Computed values

Compound; Case; Method; Remark; Result
CH2NC on the Sc/Si-terminated ScSi(010) surface (c < a < b setting); -; r2SCAN+rVV10//rev-vdW-DF2; the same calculation in rev-vdW-DF2 missed its lab check; formation energy (against CH4(g), NH3(g) and H2(g)) 3.34 eV
amorphous In-Zn-O with In:Zn = 2:1; In atom (bonded to 5 O at 2.09 to 2.19 Å), no defects, quench #1; LAK on r2SCAN geometries; "such values missed their lab check, which had only other elements; a learned potential made the glass; the sign means little, as η is near 1"; quadrupole coupling C_Q of ¹¹⁵In -241 MHz
Os3(CO)12 (solid); crystalline molecular solid, P21/c symmetry, primitive-cell Z = 4; rev-vdW-DF2; -; "mean Os-C bond length 1.937 Å; mean Os-Os bond length 2.916 Å; shortest intermolecular O-C contact 3.13 Å; shortest intermolecular O-O contact 2.93 Å; shortest intermolecular C-C contact 3.56 Å; shortest intermolecular Os-O contact 4.05 Å"
aqueous cleavage of the Si-O bond of Si(OH)2-O in the ring Si(OH)2O(Si(OH)2O)3 (a cluster model of SiO2) by acid hydrolysis with H3O⁺; plus 3 explicit H2O, etchant conc. 1 M, proceeding associatively; PBE0-D3(BJ)/SMD//B3LYP-D4; "this method missed its lab check; in ωB97M-V/SMD it lies below a neighboring minimum, so is no barrier from that side; probably too high, as the hydronium must stay beside the bond"; "Gibbs energy of the first transition state relative to the separated reactants (Si-O forms, 25 °C) 65.0 kJ/mol; Gibbs energy of the second transition state relative to the separated reactants (H transfer, 25 °C) 76.5 kJ/mol"